First-principles data

| Compound | Symmetry | Method | Mean Bi-site bond distance (CN = 11) [Å] |
|---|---|---|---|
| Ni3Ag3Bi2 intermetallic | Pm, no. 6 | DFT (PBEsol) | 2.928 |